First-principles data

DFT (r2SCAN) run on SrPa2O6 [Fddd] finished: magnetization M = 0.00 μB per atom